Simulation summary

[r2SCAN+rVV10] low-cristobalite SiO2(101) (single-silanol coverage: 4.9 nm⁻²), band of the rock of CH3 bonded to Si (mixed with the antisymmetric Si-C stretch of CH3 bonded to Si; the 2nd highest in wavenumber of 3 such; 2 modes per cell) at the reacting site before the step O-SiMe3* + InMe3 → O-InMe2* + SiMe4 (earlier: SiMe3(NMe2) binds at O-H and loses NMe2 as HNMe2), simulation cell of 1.6 nm² (remark: not checked against measurements): per-cell infrared absorption intensity for light polarized normal to the surface = 0.0 km/mol